DFT results

Sc2ZrIr9 (P4/mmm) was studied in r2SCAN, where its color coordinate L* equals 82, its CIE 1976 a* coordinate equals -2, its colour coordinate b* equals 11 and its CIE 1976 a,b chroma equals 12.
Hf2Zn3In (No. 69) was studied in r2SCAN, where its color coordinate L* equals 74, its CIE 1976 a* coordinate equals 1, its colour coordinate b* equals 5 and its CIE 1976 a,b chroma equals 6.
Within r2SCAN, Y2Rh2Zn3 (No. 12) is found to have a color coordinate L* of 78, a CIE 1976 a* coordinate of 1, a colour coordinate b* of 3 and a CIE 1976 a,b chroma of 4.
Within r2SCAN, PdCu5Au2 (No. 139) is found to have a color coordinate L* of 85, a CIE 1976 a* coordinate of 0.00, a colour coordinate b* of 8 and a CIE 1976 a,b chroma of 8.
Within r2SCAN, Zr3PtAl3Ge2 (No. 189) is found to have a color coordinate L* of 77, a CIE 1976 a* coordinate of 4, a colour coordinate b* of 6 and a CIE 1976 a,b chroma of 7.
Within r2SCAN, Hf2WMn3 (No. 166) is found to have a color coordinate L* of 80, a CIE 1976 a* coordinate of -1, a colour coordinate b* of -1 and a CIE 1976 a,b chroma of 1.
Ca3Zn2Si3 (No. 63) was studied in r2SCAN, where its color coordinate L* equals 74, its CIE 1976 a* coordinate equals -1, its colour coordinate b* equals -1 and its CIE 1976 a,b chroma equals 1.
Within r2SCAN, Y4Ag3Au2 (No. 164) is found to have a color coordinate L* of 79, a CIE 1976 a* coordinate of -3, a colour coordinate b* of 20 and a CIE 1976 a,b chroma of 20.
Hf2Ni2Rh4B (No. 139) was studied in r2SCAN, where its color coordinate L* equals 79, its CIE 1976 a* coordinate equals 0.00, its colour coordinate b* equals -1 and its CIE 1976 a,b chroma equals 1.
Y3Pd4Sn4 (No. 71) was studied in r2SCAN, where its color coordinate L* equals 74, its CIE 1976 a* coordinate equals 3, its colour coordinate b* equals -2 and its CIE 1976 a,b chroma equals 4.
Within r2SCAN, ZrTa2Nb3 (No. 123) is found to have a color coordinate L* of 77, a CIE 1976 a* coordinate of 7, a colour coordinate b* of 3 and a CIE 1976 a,b chroma of 8.
C15 HfCo2 was studied in r2SCAN, where its color coordinate L* equals 82, its CIE 1976 a* coordinate equals 1, its colour coordinate b* equals 2 and its CIE 1976 a,b chroma equals 3.